one Hf atom on a free-standing 1H-WS2 sheet with an O impurity on one S site of the upper surface, transition state for permeation through the layer by r2SCAN+rVV10 -> shortest Hf-W distance 2.54 Å, deformation energy of the sheet 8.58 eV